formula  theory  remark  thermodynamic energy threshold E_thr at 0 K [eV]
process IrF₂(NH₂)(g) + e⁻ → IrF(NH₂)(g) + F⁺(g) + 2e⁻  ωB97M-V//ωB97X-D3(BJ)  not checked against measurements; a ground state's spin is unsure  21.18